DFT results

crystal	space group	case	method	remark	result
Ca3Zr2O7	Cmc2_1	-	DD-PBE0 on r²SCAN+rVV10 geometries	-	calculated band gap 6.25 eV
gaseous Ru(allyl)(cod)⁺	-	singlet, cation of: (allyl)(1,5-cyclooctadiene)ruthenium	PBE0-D3(BJ)//ωB97X-D3(BJ)	-	electronic energy of the triplet relative to the singlet 0.25 eV
MeNH2 adsorbed on α-cristobalite SiO2(101) with 2.4 OSiMe3 and 2.4 OH per nm²	-	undissociated, 0.61 molecules/nm²	RPA+rSE@PBEsol//r²SCAN+rVV10	not checked against measurements; distant slab atoms move, so it may depend on the cell's size; one of several forms of this termination	adsorption energy (negative if bound) -0.78 eV
tantalum arsenide (TaAs)	I4_1md	self-supporting film (orientation (001), thickness 1.76 nm), thickness: 12 atomic layers, surfaces: nonequivalent, top termination: Ta	r2SCAN meta-GGA	not checked against measurements; magnetic here, unlike the bulk, perhaps spuriously	excess energy over the bulk crystal (0 K) 0.273 eV/atom; excess energy per nominal surface area (0 K) 2.21 J/m²
gaseous Mn(tfac)2	-	tfac: trifluoroacetylacetonato	r²SCAN-D4//PBE0-D3(BJ)	-	energy of the quartet relative to the sextet 26.4 kJ/mol
gaseous SeI2	-	name: selenium diiodide	ωB97M-V//ωB97X-D3(BJ)	-	change in the cation's energy on relaxing from the neutral's geometry -0.04 eV; change in the anion's energy on relaxing from the neutral's geometry -0.98 eV
germanium-doped ZrO2, monoclinic P21/c polymorph, 6.25% cation-site doping	-	lattice-matched to the polar phase's (111) plane under -2% biaxial strain, own minimum-energy orientation, cation disorder from a single Zr30Ge2O64 SQS	r²SCAN+rVV10	not checked against measurements; the monoclinic phase is strongly distorted	shortest edge of the pseudocubic cell 5.055 Å; middle edge of the pseudocubic cell 5.150 Å; longest edge of the pseudocubic cell 5.357 Å
tetragonal rutile tin dioxide	-	defect pair of a vacant Sn site and F at the O position, most favourable atomic arrangement for each defect charge	HSE06 hybrid DFT	not checked against measurements	relaxation volume (charge -2, Fermi level at the valence band top) 8.1 Å³; relaxation volume (charge -2, Fermi level at the conduction band bottom) -9.5 Å³
hydroxylated m-HfO2(-111) with 2.3 terminal and 2.3 bridging OH groups per nm²	-	band of the O-C stretch of CH3 bonded to O (mixed with the rock of CH3 bonded to O; the higher in wavenumber of 2 such; one mode per cell) at the reacting site after the step O-H* + Hf(OMe)4 → O-Hf(OMe)3* + MeOH, 1.3 nm² surface cell	DFT (PBEsol)	such values missed their lab check in r2SCAN+rVV10; the product may have lower forms	harmonic wavenumber 1202 cm-1
gas-phase DEA reaction Sn(O)H + e⁻ → SnO⁻ + H	-	-	CCSD(T)//ωB97X-D3(BJ)	not checked against measurements	thermochemical threshold energy at 0 K -0.02 eV
amorphous In-Ga-Zn oxide (In:Ga:Zn = 2:3:1)	-	Ga atom (neighbours O at 1.88, 1.89 and 1.90 Å; nearest metal Ga at 3.02 Å; 2.08 Å from the defect) with the most spin in its sphere at an O vacancy holding two H (charge +1; as H2; the missing O was bonded to 1 In, 2 Ga and 1 Zn; nearest metals Ga at 2.1 Å, Ga at 2.3 Å, In at 2.4 Å, Zn at 2.8 Å and Ga at 3.4 Å)	LAK on r²SCAN geometries	not checked against measurements; a learned potential made the glass; the isotropic part lacks core polarization; this form is never the stable one in HSE06	isotropic ⁶⁹Ga hyperfine coupling 2573 MHz; principal ⁶⁹Ga hyperfine value (smallest in size) 2500 MHz; principal ⁶⁹Ga hyperfine value (middle in size) 2501 MHz; principal ⁶⁹Ga hyperfine value (largest in size) 2719 MHz
Re2N	P6_3/mmc	geometry optimized at the r²SCAN level	PBEsol + Boltzmann transport with a constant relaxation time	the same calculation in r2SCAN missed its lab check on Hall coefficients for a constant mean free path	ordinary weak-field Hall coefficient at 295 K (negative if electron-like) (field along a) -0.613 ×10⁻¹⁰ m³/C; ordinary weak-field Hall coefficient at 295 K (negative if electron-like) (field along c) -2.12 ×10⁻¹⁰ m³/C; ordinary weak-field Hall coefficient at 295 K (negative if electron-like) (averaged over directions) -1.11 ×10⁻¹⁰ m³/C
the reaction Al(CH3)2ClF* → Al(CH3)2Cl* + F* on Al-terminated Al3Ta(110)	-	-	RPBE//rev-vdW-DF2	the barrier may be too low, as DFT didn't follow the whole path	activation barrier from the adsorbed reactant 1.20 eV
silicon (Si)	-	defect pair of a F interstitial and a Zn substitutional, q = +1, S = 1, approx. Cs point group	r²SCAN on HSE06 geometries	the ground state is unsure; not fully relaxed; sensitive to the k-mesh	net spin on all the F atoms 0.02 electrons; net spin on all the Si atoms 1.78 electrons; net spin on all the Zn atoms 0.19 electrons
amorphous InGaZnO4 (cooled at 270 K/ps)	-	Zn atom (bonded to 5 O at 1.99 to 2.21 Å), defect-free, quenched sample 2	r2SCAN meta-GGA	such values missed their lab check; a learned potential made the glass	quadrupole coupling C_Q of ⁶⁷Zn -18.7 MHz; field-gradient asymmetry η 0.69
HF on non-crystalline Si3N4 with surface densities of 4.3 NH2 and 4.3 NH per nm²	-	undissociated, 0.86 molecules/nm²	r²SCAN+rVV10	one small patch, and a learned potential made the glass; the surface is metastable, as it has a lower form	deformation energy of the surface 0.10 eV; deformation energy of the adsorbate 0.20 eV; interaction energy of the deformed adsorbate and surface -1.30 eV; nonlocal dispersion term of the adsorption energy -0.10 eV; zero-point energy change on adsorption 0.06 eV; highest harmonic wavenumber of the adsorbate 2340 cm-1
gaseous Al(C4H11N)(Me)Cl2 (C4H11N has SMILES CC(C)(C)N)	-	from the crystal with space group P212121, 4 formula units per primitive cell	rev-vdW-DF2	-	dipole moment 7.03 D; lowest harmonic wavenumber 37 cm-1; mean Al-Cl bond length 2.157 Å; mean Al-C bond length 1.954 Å; mean Al-N bond length 2.033 Å
isolated system of one neutral neon atom and one neutral bismuth atom	-	lowest-energy state found, with respect to the isolated atoms	scalar-relativistic LDA	not checked against measurements; lacks spin-orbit coupling, which matters here	interaction energy (1.5 Å apart) 12.24 eV; interaction energy (1.6 Å apart) 8.206 eV; interaction energy (1.8 Å apart) 3.944 eV; interaction energy (2 Å apart) 2.183 eV; interaction energy (2.2 Å apart) 1.167 eV; interaction energy (2.4 Å apart) 0.565 eV
disilicon dinitride oxide (Si2N2O)	Cmc2_1	vacant O site, most favourable atomic arrangement for each defect charge	r2SCAN meta-GGA	not checked against measurements	relaxation volume (charge +2, Fermi level at the valence band top) 2.6 Å³; relaxation volume (charge +2, Fermi level at the conduction band bottom) 23.9 Å³; slope of the formation energy with tensile biaxial strain in the (001) plane (charge +2, Fermi level at the valence band top) -14 meV/%; slope of the formation energy with tensile strain under uniaxial stress along [100] (charge +2, Fermi level at the valence band top) 66 meV/%
atomic S on the Mo(110) surface	-	1.8 S atoms/nm², most stable site	rev-vdW-DF2	-	largest displacement of a host atom 0.09 Å; strain energy of the host lattice 0.17 eV
4H-silicon carbide	P6_3mc	Fe at the C position, 2a site, CN = 4 (Si), d_avg = 1.89 Å	r²SCAN with HSE06 band edges	this method missed its lab check on levels	zero phonon line (hole capture at charge 0) 1.73 eV; relaxation energy (hole capture at charge 0) 0.45 eV; mean phonon energy (hole capture at charge 0) 73 meV; lower bound on the Huang Rhys factor (hole capture at charge 0) 6.2; classical barrier to nonradiative capture (hole capture at charge 0) 0.90 eV; emission width at 300 K (hole capture at charge 0) 0.45 eV
amorphous Al2O3 surface bearing 7.2 OH groups per nm²	-	reaction Mo(CO)6 → Mo(CO)5* + CO at a full inhibitor layer of methanethiol (bound by MeSH + OH* → CH3S* + H2O; 4.5 per nm²), 1.11 nm² periodic slab, gas held at 10 Pa	transition-state theory on optB88-vdW//r²SCAN+rVV10	not checked against measurements; from a constrained structure, not a true saddle; one patch of a glass that a learned potential made; the slab has a lower form; with estimated vibrations	log10 of the net rate per site in s⁻¹, ignoring competing reactions (150 °C) -23.0; log10 of the net rate per site in s⁻¹, ignoring competing reactions (250 °C) -18.6; log10 of the net rate per site in s⁻¹, ignoring competing reactions (350 °C) -15.5
gas-phase electron-impact dissociative ionization e + InH(NH3) → In(NH3)⁺ + H + 2e	-	-	PBE0-D3(BJ)//ωB97X-D3(BJ)	not checked against measurements	thermochemical threshold energy at 0 K 7.41 eV
single Al dopant replacing a host atom 1.2 Å under the Cu(110) surface	-	-	rev-vdW-DF2	-	height of Al above the clean surface's top atoms -1.04 Å; displacement of Al from the lattice site 0.12 Å; distance from Al to the nearest Cu 2.50 Å; Bader charge of Al 1.50 e; largest displacement of a host atom 0.06 Å
W(CH3)F5 on W(110)	-	-	RPBE//rev-vdW-DF2	the same calculation in rev-vdW-DF2 missed its lab check; some starts fell apart, so it may be short-lived	formation energy (against W(s), CH4(g), HF(g) and H2(g)) -1.38 eV
[HfF2(OH)3(H2O)]⁻(aq)	-	singlet with an octahedral ligand arrangement	ωB97M-V/SMD//B3LYP-D4 with 12 explicit outer waters	-	total intrinsic atomic orbital charge on the outer waters -0.26 e
Br in place of one Rh atom in the top plane of the stepped Rh(211) surface	-	Br relaxes off the site	r²SCAN+rVV10 on rescaled rev-vdW-DF2 geometries	the same calculation in rev-vdW-DF2 missed its lab check on pure metals; the slab may have a lower magnetic state	substitution energy (Br taken from gaseous HBr minus ½ H2, Rh returned to solid Rh) -1.72 eV; segregation energy (from the like site 4.5 Å deep, negative if this site is favored) -5.22 eV
the gas-phase ion-pair formation e⁻ + SiF2(NEt2) → SiF2⁻ + NEt2⁺ (rearranged) + e⁻	-	-	ωB97M-V//ωB97X-D3(BJ)	not checked against measurements	thermochemical threshold energy at 0 K 6.71 eV
reaction Zr(SiCl3)Cl3(g) + e⁻ → ZrCl3(g) + SiCl3⁺(g) + 2e⁻	-	-	ωB97M-V//ωB97X-D3(BJ)	not checked against measurements	thermochemical threshold energy at 0 K 10.21 eV
α-GeSe	Pnma	N on Se's site	r²SCAN+rVV10 with HSE06 band edges	this method missed its lab check	highest stable charge 0.00 e; lowest stable charge -1 e
germanium (Ge)	-	lattice vacancy, at the measured lattice, charge -3, spin 1/2, about C1 symmetry, nucleus: Ge with 4 Ge at 2.45 to 2.49 Å, 4.31 Å from the atom with the most spin	PBEsol on HSE06 geometries	probably depends on the cell's size; sensitive to the k-mesh	net spin on the atom (in its Voronoi cell) 0.030 electrons
gaseous Al(iPr-guan)(NMe2)2	-	from the crystal with space group P21/c, 4 formula units per primitive cell	rev-vdW-DF2	-	dipole moment 5.47 D; mean Al-N bond length 1.875 Å